DFT results

optB88-vdW//rev-vdW-DF2 gives the reaction Rh(EtCp)(cod)* → Rh(cyclo[C(CHCH3)CHCHCHCH])(cod)* + H* on Rh(111) precovered with 5.7 NH per nm² (1.57 nm² cell, cod: 1,5-cyclooctadiene) (remark: the same calculation in rev-vdW-DF2 missed its lab check on clean surfaces' barriers) a forward barrier E_a,fwd, referenced to the adsorbed reactant of 1.47 eV.
optB88-vdW//rev-vdW-DF2 gives the reaction Ru(CH2CHCHCH2)(PhEt)* → Ru(CH2CHCHCH2)* + PhEt* on Ru(0001) precovered with 1.3 PhEt per nm² (1.59 nm² cell, PhEt: ethylbenzene) (remark: the same calculation in rev-vdW-DF2 missed its lab check on clean surfaces' barriers; an adsorbate's ring lies on the surface, and has nearly left its metal; an earlier saddle may be higher) a forward barrier E_a,fwd, referenced to the adsorbed reactant of 0.05 eV.
r2SCAN+rVV10//rev-vdW-DF2 gives IrF6(a) → IrF5(a) + F(a) on the Ir(100) facet (remark: the same calculation in rev-vdW-DF2 missed its lab check) a forward barrier E_a,fwd, referenced to the adsorbed reactant of 0.10 eV and a transition-state energy referenced to the vapor-phase reactant of -2.77 eV.
rev-vdW-DF2 gives the reaction Mo(PhEt)2* → Mo(cyclo[C(CHCH3)CHCHCHCHCH])(PhEt)* + H* on Mo(321) precovered with 7.8 O per nm² (1.67 nm² cell, PhEt: ethylbenzene) (remark: this method missed its lab check on clean surfaces' barriers; a pose with a barely broken bond is lower; an adsorbate's ring lies on the surface, and has nearly left its metal; an adsorbed state may be short-lived) a forward barrier E_a,fwd, referenced to the adsorbed reactant of 0.54 eV.